Calculated properties

At the r2SCAN level, Cr₃AlC₂ [P6₃/mmc, No. 194] shows an electric field gradient Vzz at Al of -4.05 ×10²¹ V/m², an EFG asymmetry parameter η at the Al site of 0.00, an absolute value of the nuclear quadrupole coupling constant of aluminum of 14.4 MHz, a highest nuclear quadrupole resonance frequency of aluminum of 4.31 MHz, an electric field gradient Vzz at C of 0.41 ×10²¹ V/m² and an EFG asymmetry parameter η at the C site of 0.00.